First-principles data

compound; case; theory; remark; result
AlAs (F-43m) with a substitutional germanium concentration of 1.4×10²¹ cm⁻³ (6.25% of the arsenic sublattice); periodic array of neutral dopants, at the undoped r2SCAN lattice, no spin-orbit coupling; HSE06 on r2SCAN geometries; this method missed its lab check; "optical effective mass (undoped host with as many holes in rigid bands) 0.554 m_e; unscreened plasma energy (undoped host with as many holes in rigid bands) 1.84 eV"
SiGe (F-43m) with a substitutional beryllium concentration of 1.5×10²¹ cm⁻³ (6.25% of the silicon sublattice); ordered alloy, periodic array of neutral dopants, at the undoped r2SCAN lattice, no spin-orbit coupling; r2SCAN meta-GGA; the same calculation in HSE06 missed its lab check; "optical effective mass (undoped host with as many holes in rigid bands) 0.390 m_e; unscreened plasma energy (undoped host with as many holes in rigid bands) 3.22 eV"
Si₃Ge (P-4m2) doped with 1.9×10²⁰ cm⁻³ phosphorus (0.521% of the Si sites); ordered alloy, periodic array of neutral dopants, site beside 4 Si, at the undoped r2SCAN lattice, site symmetry -42m, no spin-orbit coupling; r2SCAN meta-GGA; "the same calculation in HSE06 missed its lab check; another form is close in energy, and other methods may prefer it; the sampled k-points may miss some valleys"; "optical effective mass (undoped host with as many electrons in jellium) 0.451 m_e; unscreened plasma energy (undoped host with as many electrons in jellium) 0.759 eV"
InAlP2 (P-4m2) with Se on 3.12% of the P sites (6.8×10²⁰ cm⁻³); ordered alloy, periodic array of neutral dopants, at the undoped r2SCAN lattice, no spin-orbit coupling; HSE06 on r2SCAN geometries; this method missed its lab check; "optical effective mass (undoped host with as many electrons in rigid bands) 0.430 m_e; unscreened plasma energy (undoped host with as many electrons in rigid bands) 1.48 eV"
AlAs (F-43m) with a substitutional tellurium concentration of 1.4×10²¹ cm⁻³ (6.25% of the arsenic sublattice); periodic array of neutral dopants, at the undoped r2SCAN lattice, no spin-orbit coupling; HSE06 on r2SCAN geometries; this method missed its lab check; "optical effective mass (undoped host with as many electrons in rigid bands) 0.427 m_e; unscreened plasma energy (undoped host with as many electrons in rigid bands) 2.10 eV"
AlSb (F-43m) with Be on 3.12% of the Al sites (5.4×10²⁰ cm⁻³); periodic array of neutral dopants, at the undoped r2SCAN+rVV10 lattice, no spin-orbit coupling; TASK on r2SCAN geometries; the same calculation in HSE06 missed its lab check; "optical effective mass (undoped host with as many holes in rigid bands) 0.409 m_e; unscreened plasma energy (undoped host with as many holes in rigid bands) 1.34 eV"